Simulation summary

Y4AlSe2 (Cmcm); r²SCAN+rVV10 (remark: metallic, and in good metals electrons carry most of the heat); bulk over shear modulus: 2.19; longitudinal sound speed: 4.80 km/s; transverse sound speed: 2.56 km/s; mean sound speed: 2.86 km/s; Debye temperature: 286 K; minimum lattice thermal conductivity: 0.63 W/(m K)